First-principles data

When rhombohedral WRu<sub>3</sub>C<sub>4</sub> (No. 160) is calculated with HSE06, the calculated band gap E<sub>g</sub> is 0.0 eV.